Simulation summary

Calculations on the transition state of the gas-phase ligand metathesis of Nb(CH₃)₃Cl₂ with Si₂H₆ yielding NbH(CH₃)₂Cl₂ and CH₃SiH₂SiH₃ (singlet path) with ωB97X-D3(BJ) yield a length of the developing silicon–carbon bond of 2.27 Å and a Mayer bond order (MBO) of the Si–C bond being formed of 0.48. Calculations on a defect pair of an O interstitial and an O interstitial in monoclinic HfO₂ (charge +1, at a 3-fold site of O, C1 symmetry, local vibrational mode: the highest of 2) with r2SCAN meta-GGA (remark: its lab check passed, but had no case like this) yield a harmonic frequency of 933 cm^-1 and a harmonic wavenumber ν̃ of the doubly ¹⁸O-labelled defect (both ¹⁶O replaced) of 910 cm^-1. Calculations on the isolated neutral Cu–I diatomic system (lowest electronic state found, relative to the separate atoms) with scalar-relativistic MP2 (remark: not checked against measurements) yield a potential energy of interaction with the atoms 0.3 Å apart of 9366.9 eV, a potential energy of interaction with the atoms 0.5 Å apart of 2240.6 eV, a potential energy of interaction with the atoms 0.6 Å apart of 1221.4 eV, a potential energy of interaction with the atoms 0.8 Å apart of 437.9 eV, a potential energy of interaction with the atoms 0.9 Å apart of 263.7 eV and a potential energy of interaction with the atoms 1 Å apart of 159.2 eV. Calculations on AlH₃Cl(ads) → AlH₂Cl(ads) + H(ads) on the W(110) surface with harmonic transition-state theory on optB88-vdW//rev-vdW-DF2 (remark: the same calculation in rev-vdW-DF2 missed its lab check on barriers) yield a log10 k_fwd (s⁻¹) at 200 °C of 12.6, a log10 k_fwd (s⁻¹) at 300 °C of 12.7, a log10 k_fwd (s⁻¹) at 400 °C of 12.8 and a common logarithm of the rate constant of the back reaction in s⁻¹ per site, at 300 °C and unit coverages of 10.8. With detailed balance with unit sticking on RPBE//rev-vdW-DF2, we obtain for MoOCl3 adsorbed on Mo(321) (remark: the same calculation in rev-vdW-DF2 missed its lab check on binding energies; some starts fell apart, so it may be short-lived) a log₁₀ of the desorption rate coefficient in s⁻¹ at 200 °C of -26.4, a log₁₀ of the desorption rate coefficient in s⁻¹ at 300 °C of -18.5 and a log₁₀ of the desorption rate coefficient in s⁻¹ at 400 °C of -13.0. Calculations on the reaction SiMe3(NMe2) → C5H14NSi* + H* (by C-H scission, on the surface's metal atoms; SiMe3(NMe2) = (dimethylamino)trimethylsilane) on Cu(100), with half a layer of Cl in fourfold hollows (c(2×2)) (1.01 nm² cell) with RPBE//r2SCAN+rVV10 (remark: not checked against measurements) yield a reaction energy to the adsorbed products, relative to the separated reactants of 1.32 eV. With HSE06 (partly with r2SCAN force constants) + T-matrix and Boltzmann transport, we obtain for Ga-site Mg in monoclinic Ga₂O₃ (octahedral Ga site, charge -1, no free-carrier scattering, 1e20 defects/cm³) (remark: the same calculation in r2SCAN missed its lab check on dopants that give free carriers; the defect's scattering is probably a little low) an average phonon-defect scattering rate at 1.5 THz of 0.27 ns⁻¹, an average phonon-defect scattering rate at 2 THz of 1.0 ns⁻¹, an average phonon-defect scattering rate at 3 THz of 3.9 ns⁻¹, an average phonon-defect scattering rate at 4 THz of 20 ns⁻¹ and an average phonon-defect scattering rate at 6 THz of 66 ns⁻¹. With HSE06 hybrid DFT, we obtain for an oxygen divacancy in α-quartz GeO₂ (charge +1, spin 1/2, about C1 symmetry, nucleus: Ge with 2 O at 1.78 Å and 1 Ge at 2.56 Å, with the most spin) (remark: this charge is never the stable one; the isotropic part lacks core polarization) a germanium-73 hyperfine tensor eigenvalue closest to zero of -368 MHz, a principal HFCC A(⁷³Ge), intermediate in magnitude of -372 MHz and a principal component of A(⁷³Ge) with the largest absolute value of -435 MHz. Calculations on EtNH2 adsorbed on Ru(0001), with a full layer of H in fcc hollows (coverage 0.99 per nm², intact) with rev-vdW-DF2 yield a min. d(N–Ru), adsorbate N to surface Ru of 2.41 Å. Calculations on the reaction O-H* + Ru(EtCp)2 → O-Ru(EtCp)* + EtCpH (Ru(EtCp)2 = bis(ethylcyclopentadienyl)ruthenium) on amorphous Ta₂O₅ surface with an OH density of 4.7 nm⁻² (1.27 nm² cell) with r2SCAN+rVV10 (remark: one patch of a glass that a learned potential made; the slab has a lower form) yield a d_TS(H–C) of the bond formed in the reaction of 1.10 Å, a d_TS(Ru–O) of the bond formed in the reaction of 2.97 Å, a d_TS(O–H) of the bond cleaved in the reaction of 2.10 Å, a smallest of the 5 scissile ruthenium–carbon bond distances at the transition state of 2.19 Å, a longest ruthenium–carbon distance in the transition state among the 5 such bonds broken in the reaction of 2.48 Å and a TS imaginary frequency (lower bound) of 38 cm^-1. Calculations on an Al atom (bonded to 1 H at 1.62 Å and 3 O at 1.73 to 1.82 Å; bonded to the added H; 4.6 Å into the amorphous Al2O3 from the interface) at interstitial H (charge -1; 5.4 Å into the amorphous Al2O3 from the interface) in a stack of amorphous Al2O3 on amorphous SiO2 with r2SCAN ΔSCF on HSE06 geometries (remark: atoms' shifts narrowly missed their lab check; one small model of the interface; includes a wider rearrangement of the stack; atoms move off their sites; the frozen core made Al's shifts 12% off in test molecules) yield an aluminum 2p binding energy minus its average over the interior of the amorphous Al₂O₃ lacking the defect of -0.93 eV. Calculations on HF-induced Si–Si bond scission in the silicon model cluster Si(SiH₃)₂(OH)–SiH₃ in the aqueous phase (6 further explicit waters, etchant at 1 mol/L, associative path) with ωB97M-V/SMD//B3LYP-D4 (remark: this method missed its lab check) yield a free energy of activation ΔG_act (25 °C, max. rise from reactants or any prior minimum) of 93.4 kJ mol⁻¹, a common logarithm of the transition-state theory (TST) rate per bond per second in 1 molar etchant at 25 °C of -3.6 and a log10 of the bimolecular Eyring rate constant per bond (L mol⁻¹ s⁻¹, 25 °C, dilute limit) of -3.6.